Q: What does r²SCAN give for tetragonal iridium monoboride [P4/nmm]?
A: The interband ε2 (3 eV) is 8.9 and the interband ε2 (5 eV) is 13.

Task: estimate the r²SCAN+rVV10 result for monoclinic Cs2Au2ThSe4 [C2/m].
Answer: band centre from the valence band top (filled shells, Th 5f) -1.72 eV, electrons per atom (filled shells, Se 4p) 4.8 and band centre from the valence band top (filled shells, Se 4p) -2.68 eV

Task: estimate the r²SCAN+rVV10 result for orthorhombic Cs8Sb2Se [Immm].
Answer: electron effective mass 0.31 m_e

Task: estimate the r²SCAN result for hexagonal PrCo4B [P6/mmm].
Answer: formation energy -0.10 eV/atom

Q: What does r²SCAN give for orthorhombic CaRu2GaC [Cmcm]?
A: The states at the Fermi level is 0.64 per eV per atom.

Task: estimate the r²SCAN result for trigonal FeCoGa [P-3m1].
Answer: volume 12.0 Å³/atom

Task: estimate the r²SCAN+U result for monoclinic Mn9TiO20 [C2/m].
Answer: magnetisation 0.95 T

Task: estimate the r²SCAN result for trigonal Hf4Al2CN [P-3m1].
Answer: elastic constant (C11) 303 GPa, elastic constant (C12) 64.9 GPa, elastic constant (C13) 97.2 GPa, elastic constant (C33) 266 GPa, elastic constant (C44) 124 GPa and elastic constant (C14) 0.1 GPa

Q: What does HSE give for trigonal NaNiInCl6 [P-31c]?
A: The sizes of the largest moments within atomic spheres (Ni) is 1.70 μB.

Q: What does r²SCAN give for tetragonal Pd12AgAl3 [P4/mmm]?
A: The states at the Fermi level per eV per atom of its element (Pd 4d) is 0.83, the states at the Fermi level per eV per atom of its element (Ag 4d) is 0.15 and the states at the Fermi level per eV per atom of its element (Al 3p) is 0.14.

Q: What does r²SCAN give for orthorhombic Hf2CuGe4 [Cmcm]?
A: The electrons per atom (filled shells, Ge 4p) is 2.8 and the band centre from the Fermi level (filled shells, Ge 4p) is -3.62 eV.

Task: estimate the r²SCAN result for monoclinic Ag3RhCl6 [P21/c].
Answer: electron density of states mass 3.4 m_e, effective density of conduction states at 300 K 1.6e+20 per cm³, distance to the next conduction band 0.00 eV, hole mass 2.0 m_e, hole density of states mass 2.0 m_e and effective density of valence states at 300 K 7e+19 per cm³

Task: estimate the r²SCAN+rVV10 result for orthorhombic Rb3NaS2 [Ibam].
Answer: field gradient Vzz (Na) -0.154 ×10²¹ V/m², field gradient's asymmetry (Na) 0.42, quadrupole coupling size (Na) 0.387 MHz, highest NQR line (Na) 0.199 MHz, field gradient Vzz (S) 1.71 ×10²¹ V/m² and field gradient's asymmetry (S) 0.85

Q: What does r²SCAN give for LiNbO3-type LiOsO3 [R3c]?
A: The electron mass (in the ab plane) is 0.62 m_e and the electron mass (along c) is 0.49 m_e.

Q: What does r²SCAN give for orthorhombic BaMgAuAl2 [Imm2]?
A: The mean Bader charge (Ba) is 1.21 e, the mean Bader charge (Mg) is 1.43 e, the mean Bader charge (Au) is -2.28 e and the mean Bader charge (Al) is -0.18 e.

Q: What does r²SCAN+rVV10 give for trigonal Fr6OTe2 [P-3m1]?
A: The field gradient Vzz (Te) is -0.80 ×10²¹ V/m² and the field gradient's asymmetry (Te) is 0.00.